With DFT-HSE06, we obtain for Ni replacing Hf in monoclinic HfO₂ (net spin 2 μB at charge -2 and 1 μB at charge -3) (remark: one vibration describes it poorly; such values missed their lab check) a mean number of phonons emitted (Huang–Rhys factor) on relaxing in charge state -2 from the charge -3 geometry of 58, an effective phonon frequency ħΩ for charge state -2 in the -2/-3 configuration coordinate diagram of 24 meV and an effective phonon frequency ħΩ for charge state -3 in the -2/-3 configuration coordinate diagram of 18 meV.
Calculations on SiHMe3 adsorbed on bare α-quartz SiO2(0001), closed by siloxane bridges (coverage 0.70 per nm², intact) with r²SCAN+rVV10 yield a min. nonbonded d(H···O), H in adsorbate, O in surface of 2.57 Å.
With HSE06 on r²SCAN geometries, we obtain for an O atom (bonded to 2 In and 1 Ga at 1.84 to 2.14 Å) in non-crystalline InGaZnO₄ (defect-free, quenched sample 3) (remark: such values missed their lab check; a learned potential made the glass) a ¹⁷O quadrupole coupling constant (C_Q) of 5.55 MHz.
Calculations on gaseous Au(CNMe) (name: (methyl isocyanide)gold) with CCSD(T)//ωB97X-D3(BJ) (remark: not checked against measurements) yield an ionisation energy (vertical) of 6.43 eV, an IE_ad of 6.34 eV, an adiabatic electron affinity for forming the anion as weakly bound fragments of 1.88 eV and a vertical detachment energy (VDE) of the anion as a loosely bound fragment complex of 2.80 eV.